monoclinic CoCu5 (C2/m, No. 12) by PBEsol+SOC → calculated band gap 0.00 eV
monoclinic CdS2Se2Zn3 (Pm, No. 6) by Stillinger-Weber (force field) → lowest optical phonon at the zone centre (negative if imaginary) 80.24 cm⁻¹
monoclinic PbS3SnTl2 (Cm, No. 8) by HSE06 → calculated smallest direct gap 1.266 eV
monoclinic BrIP2Pb4 (P2/m, No. 10) by PBEsol → volume 29.4 Å³/atom